{"formula": "IrMgB", "sg": "P6222", "xc": "DFT-r2SCAN", "elastic stiffness constant C11 [GPa]": 311, "elastic stiffness constant C12 [GPa]": 129, "elastic stiffness constant C13 [GPa]": 114, "elastic stiffness constant C33 [GPa]": 414, "elastic stiffness constant C44 [GPa]": 53.5}
{"formula": "MoMgNaF6", "sg": "P-31c", "xc": "r²SCAN+U shifted to the HSE06 gap", "direct absorption onset at α = 1 μm⁻¹ [eV]": 8.09, "computed energy difference ΔE (absorption onset minus band gap) [eV]": 3.51, "direct absorption onset at α = 10 μm⁻¹ [eV]": 8.23, "optical absorption coefficient for vertical transitions at a wavelength of 589 nm [per μm]": 0.00, "ideal PCE at 0.5 μm absorber thickness (direct transitions only) [%]": 0.0}
{"formula": "C13H13NO", "sg": "P-1", "xc": "r²SCAN+rVV10", "linear pressure coefficient of Eg [meV/GPa]": -137, "computed volumetric deformation potential of the energy gap [eV]": 1.70, "computed volume deformation potential of the minimum direct band gap [eV]": 1.81, "bulk modulus [GPa]": 12.5}
{"formula": "CuTlKBr4", "sg": "P21/m", "xc": "r²SCAN+rVV10", "conduction-band effective mass [m₀]": 1.80}
{"formula": "FeW3Ta4", "sg": "Pmmm", "xc": "r²SCAN+SOC", "orbital moment per Fe atom (M ∥ c) [μB]": 0.085, "Fe orbital moment for magnetization along the b axis [μB]": 0.068}
{"formula": "TiCo4Si2", "sg": "P42/mnm", "xc": "DFT-r2SCAN", "V/N [Å³ per atom]": 12}
{"formula": "RuV3Hf2", "sg": "R-3m", "xc": "DFT-r2SCAN", "hyperbolic bandwidth [eV]": 0.00, "avg. Im ε_inter for λ from 800 to 2500 nm": 50}
{"formula": "perovskite-type Rh3GdB", "xc": "DFT-r2SCAN", "color coordinate L*": 79, "color coordinate a*": 3, "CIELAB b*": -4, "CIELAB chroma C*": 5}
{"formula": "K3Li2HgF8", "sg": "P-3m1", "xc": "DFT-r2SCAN", "magnetic moment on the mercury atom [μB]": 0.24}
{"formula": "AuNb8", "sg": "I4/mmm", "xc": "DFT-r2SCAN", "shortest Nb–Nb bond length [angstrom]": 2.81, "Nb–Au nearest-neighbor distance [angstrom]": 2.88}
{"formula": "AuY4TeSe2", "sg": "P2/m", "xc": "r²SCAN+rVV10", "electron occupation of the 4d subshell per yttrium atom": 2.2, "normalized first moment of the occupied Y 4d projected density of states about EF [eV]": -2.98, "electron occupation of the 5d subshell per gold atom": 9.5, "normalized first moment of the occupied Au 5d projected density of states about EF [eV]": -5.18, "electron occupation of the 5s subshell per tellurium atom": 1.6, "normalized first moment of the occupied Te 5s projected density of states about EF [eV]": -12.67}
{"formula": "Al3Cu7Ca2", "sg": "P2/m", "xc": "DFT-r2SCAN", "electron occupation of the 3d subshell per copper atom": 9.8, "normalized first moment of the occupied Cu 3d projected density of states about EF [eV]": -3.25, "electron occupation of the 3p subshell per aluminum atom": 2.9, "normalized first moment of the occupied Al 3p projected density of states about EF [eV]": -3.04}
{"formula": "ScPoI", "sg": "Pmmn", "xc": "r²SCAN+rVV10 shifted to the HSE06 gap", "n∞": 2.90, "high-frequency dielectric constant ε∞": 8.40, "index of refraction at 589 nm": 3.60, "Δn(λ → ∞)": 0.475, "589 nm birefringence": 1.056, "direct absorption onset at α = 1 μm⁻¹ [eV]": 1.56}
{"formula": "Mn2CoAu", "sg": "P4/mmm", "xc": "DFT-r2SCAN", "optical absorption per unit volume of a small spherical particle in water between 400 and 700 nm [μm²/μm³]": 14, "optical absorption per unit volume of a small spherical particle in water between 700 and 1350 nm [μm²/μm³]": 5.5}
{"formula": "InMnCsBr4", "sg": "P21/m", "xc": "r²SCAN+U+rVV10", "electron occupation of the 5p subshell per indium atom": 0.9, "electron occupation of the 4p subshell per bromine atom": 5.6, "occupied Br 4p band centre relative to the VBM [eV]": -2.30}
{"formula": "AlCu4Zr5", "sg": "P4/mmm", "xc": "DFT-r2SCAN", "relative change in magnetic moment per unit volumetric strain, (dM/M)/(dV/V)": 1.13, "bulk modulus [GPa]": 121}
{"formula": "Mn4BaSb12", "sg": "Im-3", "xc": "r²SCAN+rVV10", "electron occupation of the 5p subshell per antimony atom": 3.5, "normalized first moment of the occupied Sb 5p projected density of states about EF [eV]": -3.23}
{"formula": "Al2NiTi", "sg": "P4/mmm", "xc": "DFT-r2SCAN", "optical dielectric constant (real part, 633 nm)": -0.53, "ε2 at 633 nm": 17}
{"formula": "Ag2Zr", "sg": "P6/mmm", "xc": "DFT-r2SCAN", "unscreened free-electron (Drude) plasma energy [eV]": 5.22, "minimum Drude plasma frequency over polarization directions [eV]": 4.74, "lowest volume plasmon energy Ep [eV]": 9.14, "negative of the ratio of the real to the imaginary part of the permittivity at 633 nm": 0.23, "absorptance averaged over the solar spectrum in the opaque limit [%]": 38, "daylight transmittance of a 10 nm film [%]": 16}
{"formula": "Rb3SnBr6", "sg": "R-3", "xc": "r²SCAN+rVV10", "rigidity modulus [GPa]": 4.9, "E [GPa]": 12.3, "Poisson's ratio σ": 0.25, "theoretical density [g/cm3]": 3.71, "bulk modulus [GPa]": 6.4, "universal anisotropy index A^U": 1.9}
{"formula": "Y3GeO7", "sg": "C2221", "xc": "DFT-r2SCAN", "mean Y Bader volume [Å³]": 12.2, "mean Ge Bader volume [Å³]": 6.3, "mean O Bader volume [Å³]": 13.7}
{"formula": "AuNb7", "sg": "P4/mmm", "xc": "DFT-r2SCAN", "rigidity modulus [GPa]": 47.6, "E [GPa]": 131, "Poisson's ratio σ": 0.38, "theoretical density [g/cm3]": 9.82, "bulk modulus [GPa]": 182, "universal anisotropy index A^U": 0.24}
{"formula": "ordered NaIn0.75Ga0.25S2", "sg": "R-3m", "xc": "DFT-r2SCAN", "V/N [Å³ per atom]": 20}
{"formula": "Zn3Ni2La4", "sg": "P2/m", "xc": "DFT-r2SCAN", "electron occupation of the 5d subshell per lanthanum atom": 2.6, "normalized first moment of the occupied La 5d projected density of states about EF [eV]": -1.84, "electron occupation of the 4f subshell per lanthanum atom": 0.2, "normalized first moment of the occupied La 4f projected density of states about EF [eV]": -1.30, "electron occupation of the 3d subshell per nickel atom": 8.9, "normalized first moment of the occupied Ni 3d projected density of states about EF [eV]": -1.94}